DFT results

RPBE//rev-vdW-DF2 predicts that Al(CH3)3I(ads) → Al(CH3)2I(ads) + CH3(ads) on Mo(110) (remark: an adsorbate has partly split; a pose with a barely broken bond is lower; a reactant or product has no intact minimum; further bonds break past the saddle) has a forward barrier E_a,fwd, referenced to the adsorbed reactant of 0.35 eV.